Calculated properties

* Al₂MgSiAs₄ (Pmc2₁): G₀W₀@r2SCAN (with r2SCAN's spin-orbit coupling added) computed direct QP gap (G₀W₀+SOC) 2.46 eV, computed difference between the direct and fundamental band gaps (G0W0+SOC) 0.00 eV